First-principles data

Fe3Co2Ni in P2/m was studied in BLYP, where its net spin moment equals 2.0 Bohr magnetons per atom.
Within LDA (VWN), a sheet of trigonal VAsBr in P3m1, No. 156 (2 monolayers) is found to have a net spin moment of 0.0 Bohr magnetons per atom.
Within r²SCAN, L12 Pd3Fe(111) surface (film thickness 4.4 Å) is found to have a net spin moment of 1.1 Bohr magnetons per atom.
A (110) film of nickel (roughly 9 angstroms thick) was studied in GGA-PBEsol, where its net spin moment equals 0.7 Bohr magnetons per atom.